Calculated properties

| Formula | Space group | Theory | Result |
|---|---|---|---|
| C5H12O4 | I-4 | r2SCAN+rVV10 | elastic tensor component C11 52.1 GPa; elastic tensor component C12 43.7 GPa; elastic tensor component C13 8.7 GPa; elastic tensor component C33 26.2 GPa; elastic tensor component C44 7.5 GPa; elastic tensor component C66 14.1 GPa |
| triclinic K₂F₁₃ | #2 | DFT-r2SCAN | total magnetic moment per atom 0.1 μB/atom |
| orthorhombic Ti₈Pt₇Al₁₅ | #44 | DFT-r2SCAN | mean atomic volume 15 A^3/atom |
| trigonal BaScNpO₆ | #163 | DFT-r2SCAN | density-of-states mass of conduction electrons 24 m_e; effective DOS Nc (T = 300 K) 3e+21 per cm³; ΔE to next CB 0.00 eV; hole eff. mass 3.8 m_e; hole density-of-states effective mass 5.3 m_e; NV (300 K) 3e+20 per cm³ |
| monoclinic K₂CaHgF₆ | #14 | r2SCAN shifted to the HSE06 gap | zero-frequency electronic refractive index 1.49; high-frequency dielectric constant 2.21; refractive index at 589 nm 1.50; long-wavelength birefringence 0.001; birefringence Δn at 589 nm 0.001; Abbe value 64 |
| tetragonal BaIn₂Sn₂ | #139 | DFT-r2SCAN | ρ × λ (worst axis) 22.0 ×10⁻¹⁶ Ω m² |
| monoclinic Ba₅InSe₆ | #12 | DFT-HSE06 | calculated band gap 0.6 eV |
| orthorhombic Tl₂CdBr₂Cl₂ | #40 | r2SCAN+rVV10 | CBM effective mass 1.10 m_e |